{"formula": "C₁₄H₈S₆", "sg": "P2₁/c", "case": "at a pressure of 1 GPa", "xc": "r²SCAN+D4", "electron effective mass [m_e]": 2.09}
{"formula": "Zn₄Sn₃SiP₈", "sg": "C2", "case": "(001) plane strained biaxially by +2.4%, remaining dimensions unchanged", "xc": "r2SCAN", "remark": "doubtful", "electron effective mass [m_e]": 0.12}
{"formula": "PtN₂O₂", "sg": "R3̄m", "xc": "TASK", "remark": "doubtful", "electron effective mass [m_e]": 4.34}
{"formula": "Hf₂SnSSe₅", "sg": "P3m1", "case": "under biaxial strain of -2% in the (0001) plane", "xc": "r²SCAN+D3(BJ)", "electron effective mass [m_e]": 0.40}
{"formula": "SbGa3S4Te2", "sg": "Cm", "xc": "r2SCAN", "electron effective mass [m_e]": 0.98}
{"formula": "Cs₃NaSe₄", "sg": "Immm", "xc": "PBEsol", "electron effective mass [m_e]": 0.35}
{"formula": "zinc aluminate", "sg": "P4̄2m", "xc": "MS-PBEl", "electron effective mass [m_e]": 0.36}
{"formula": "Na₂AlH₅", "sg": "P4/mmm", "case": "under biaxial strain of +1.2% in the (110) plane", "xc": "HSE06", "electron effective mass [m_e]": 0.44}
{"formula": "CaAu₂GeS₂Se₂", "sg": "C2", "case": "under biaxial strain of +1.2% in the (100) plane", "xc": "HSE06+D3", "electron effective mass [m_e]": 0.31}
{"formula": "CSe", "sg": "Pnma", "xc": "r²SCAN+rVV10", "electron effective mass [m_e]": 1.07}
{"formula": "Li2Ba2AsBi", "sg": "Amm2", "xc": "PBEsol", "electron effective mass [m_e]": 0.33}
{"formula": "MgPb₂ZnTe₄", "sg": "Pmm2", "xc": "r2SCAN", "electron effective mass [m_e]": 0.30}
{"formula": "Al4Se4TeS", "sg": "Pmm2", "case": "+1.5% biaxial strain in the (100) plane", "xc": "PBEsol", "electron effective mass [m_e]": 0.28}
{"formula": "Ag₂GeS₂Te", "sg": "Cmc2₁", "xc": "r2SCAN", "electron effective mass [m_e]": 0.13}
{"formula": "vacancy-ordered double perovskite cesium hexachloroplatinate", "sg": "Fm3̄m", "case": "under uniaxial strain of +1.6% in the [110] direction, other dimensions fixed", "xc": "HSE06", "remark": "doubtful", "electron effective mass [m_e]": 0.82}
{"formula": "ScSbSe₃", "sg": "Cc", "xc": "LDA", "electron effective mass [m_e]": 0.36}
{"formula": "Na₂ZnSiTe₄", "sg": "I4̄", "xc": "r2SCAN", "electron effective mass [m_e]": 1.30}
{"formula": "C₂₀H₂₈Se₄", "sg": "P1̄", "case": "lattice parameters set to C₂₀H₂₈S₄ values", "xc": "rVV10", "remark": "doubtful: the cell isn't fully relaxed", "electron effective mass [m_e]": 1.26}
{"formula": "GaAl₄BP₆", "sg": "P3m1", "xc": "HSEsol", "electron effective mass [m_e]": 0.25}
{"formula": "Ca2Nb2O7", "sg": "C2/m", "case": "-1% biaxial strain in the (001) plane", "xc": "r2SCAN", "remark": "doubtful", "electron effective mass [m_e]": 2.70}
{"formula": "perovskite-type rubidium tantalate", "case": "lattice parameters set to KTaO₃ values", "xc": "r²SCAN+SOC", "electron effective mass [m_e]": 0.40}
{"formula": "Sn₂Pb₂GeSTe₄", "sg": "Imm2", "case": "(001) plane strained biaxially by +1%, remaining dimensions unchanged", "xc": "PBEsol", "remark": "doubtful", "electron effective mass [m_e]": 0.19}
{"formula": "Sn₂Pb₃S₂Se₃", "sg": "R3m", "xc": "r2SCAN", "remark": "doubtful: the gap is so narrow that the bands may be inverted", "electron effective mass [m_e]": 0.12}
{"formula": "COTe", "sg": "R3m", "xc": "HLE17", "remark": "doubtful", "electron effective mass [m_e]": 1.90}